Simulation summary

Compound & Symmetry & Functional & Maximum local moment m_max [Bohr magnetons] & Volume magnetization μ0M [T] & Magnitude of the spin polarisation P at the Fermi energy [%] & Magnetic energy difference ΔE = E_other − EFM (lowest-energy other order) [meV per magnetic atom] \\
\hline
Nb3CoC3 & P4/mmm, No. 123 & r2SCAN & 1.12 & 0.16 & 18 & 10.6 \\